Calculated properties

DFT-PBEsol run on Σ9 (221)[1-10] symmetric tilt grain boundary in rock-salt MgO (remark: from thin grains and few k-points, so it can be tenths of an eV off) finished: position of the highest occupied level relative to the bulk valence band edge = 0.71 eV, lowest empty level referenced to the bulk CBM = -1.11 eV